formula; symmetry; functional; result
triclinic SnSr3N; P-1; r2SCAN+rVV10; "nearest-neighbour bond length d(Sr–N) 2.44 Å; first-neighbor distance r(Sn–Sn) 2.95 Å"
cubic WNbTa2; Fm-3m; r2SCAN; "nearest-neighbour bond length d(Ta–Nb) 2.82 Å; nearest-neighbour bond length d(Ta–W) 2.82 Å"